A surface Ti atom (bonded to 2 F and 3 O, and to 2 O of the adsorbate; 1.0 Å below the adsorbate-free surface's top heavy atom) beside intact adsorbed acetylacetone (enol) on fluorinated anatase TiO2(101), with 5.2 terminal F and 5.2 bridging F per nm² (coverage 0.86 per nm²) was studied in HSE06 ΔSCF on r2SCAN+rVV10 geometries (remark: its lab check passed, but had no case like this; its calibration, in a metal, may not carry over; a bond of the surface opens; less sure, as electrons probably drifted into a level that the hole pulls down; functionals disagree widely; less sure for a transition metal in a compound), where its E_B(Ti 2p3/2) (adsorbate-free surface E_vac = 0, calibrated to one experimental line) equals 466.38 eV.